Calculated properties

HSE06 predicts that monoclinic ScKRbSbTe₄ (P2/m) (remark: doubtful) has a m_h* (harmonic average over directions) of 0.322 mₑ.
r2SCAN gives a neutral Mg-on-Ir antisite in MgIr2In (P4/mmm) (32-atom cell, from the pure elements) a formation enthalpy of 0.04 eV.
HSE06 predicts that the (110) surface of Ir2Ni (Immm) (13.0 Å film) has a calculated bandgap of 0.00 eV.
r2SCAN+rVV10 predicts that the Be_Bi defect (3-fold site) in laitakarite (Bi₄Se₃) (1 out of 16) (remark: doubtful: the moment doesn't fit the electron count, so bands are partly filled on this k-mesh) has a total magnetic moment per cell of 0.691 Bohr magnetons and a maximum spin magnetic moment on a single atom of 0.104 Bohr magnetons.
SCAN+rVV10 gives a neutral Cu interstitial in Ba3Sr3As4P2 (P-62m) (36-atom cell, from the pure elements) (remark: doubtful: it includes the strain energy of another functional's geometry) a formation enthalpy of 1.75 eV.
SevenNet-0 (machine-learned potential) gives F substituting for O in HfZr3O (R-3m) (1 in 7) a substitution energy of 1.79 eV.
SevenNet-l3i5 (machine-learned potential) predicts that a cubic CrW₃(1 1 0) slab (Fm3̄m) (thickness t = 6.5 Å) has a surface energy of 3.57 J/m2.
HSE06 predicts that tetragonal Au₂Sc₂Mg (P4/mbm) has a DOS near E_F (about ±0.2 eV) of 0.536 states/eV per atom.
HISS predicts that an orthorhombic yttrium(III) telluride(0 0 1) slab (Fddd) (thickness t = 6.4 Å) has an electron affinity (EA) of 3.31 eV.
SevenNet-l3i5 (machine-learned potential) predicts that rhombohedral RuZn₄O₆ (R3̄c) has a formation energy from the elements of -1.03 eV/atom.
HISS predicts that a (100) thin film of MgCaSb₂ (thickness ≈ 9 Å, indexed as {100} in the underlying tetragonal cell, Li substituted for the outermost Mg) (remark: doubtful: this k-mesh is coarse for a metal) has an E_vac − E_F of 4.06 eV.
HISS predicts that a hexagonal yttrium disilicide(101̄1) slab (thickness t = 10.4 Å) has an E_vac − E_F of 4.04 eV. Experimentally, YSi2 (phase not stated) has a work function of 3.48 eV (thermionic emission).
PBEsol gives BaSrH2Br4 (Pm) a compression modulus of 21 GPa.
SCAN+rVV10 predicts that Re substituting for Nb in A15 Nb3Ge (Pm-3n) (1 in 24) has a DOS near E_F (about ±0.4 eV) of 0.944 states/eV per atom.
PBEsol gives tetragonal Al₃Fe₄Mn (P4/mmm) an a-axis lattice constant of 2.805 Å, a c-axis lattice parameter of 11.39 Å, a crystal density of 6.658 g/cm^3, a ⟨d_NN⟩ of 2.423 Å and a shortest interatomic distance of 2.388 Å.
PBEsol predicts that monoclinic TiTaSi₃C₅ (Cm) has a DOS near E_F (about ±0.4 eV) of 0.225 states/eV per atom and an excess enthalpy over a mechanical mixture of Cm Ti₂Si₃C₅ and Cm Ta₂Si₃C₅ of -10.84 meV/atom.
HSE06 gives a tetragonal Cu₂V(1 0 1) slab (I4/mmm) (thickness t = 9.8 Å) a DOS near E_F (about ±0.2 eV) of 0.558 states/eV per atom.
HSE06 predicts that a perovskite scandium chromite(0 0 1) slab (thickness t = 7.5 Å) (remark: not the ground state) has an ionization energy of 6.19 eV.
HISS gives an orthorhombic Ni₆Pt₅V(0 0 1) slab (Immm) (thickness t = 16.9 Å) an E_vac − E_F of 5.07 eV.
PBEsol predicts that hexagonal Al₃OsU₂ (P6₃/mmc) has a formation energy from the elements of -0.14 eV/atom.
r2SCAN+SOC predicts that the Ge_Cu defect in cubic CuPt₇ (Fm3̄m) (1 out of 4) has a DOS near E_F (about ±0.4 eV) of 1.023 states/eV per atom.
PBEsol predicts that orthorhombic NaGe₆ (Cmcm) has a shear sound speed (polycrystalline) of 1.836 km s⁻¹ and a Debye temperature (elastic) of 219.1 K.
r2SCAN predicts that a cubic AlCoTaLi(1 1 0) slab (F4̄3m) (thickness t = 8.3 Å) has a surface energy of 2.32 J/m2.
PBEsol gives the Mo_Hf defect in hexagonal hafnium diboride (1 out of 8) a DOS near E_F (about ±0.4 eV) of 0.165 states/eV per atom.